According to DD-PBE0 on HSE06 geometries, the point defect Zn(Y) in cubic yttrium sesquioxide [#206] (charge +2, spin 3/2, on the Y site with 6 O at a mean 2.28 Å, about C3 symmetry, nucleus: Y with 6 O at 2.20 to 2.39 Å, 2.39 Å from the atom with the most spin, mean of 3 alike) (remark: a lower, rearranged state exists; the ground state is unsure; the isotropic part lacks core polarization) has a ⁸⁹Y isotropic hyperfine coupling constant of 2.19 MHz and an A_dip(⁸⁹Y) (A∥ = A_iso + 2A_dip) of -0.38 MHz.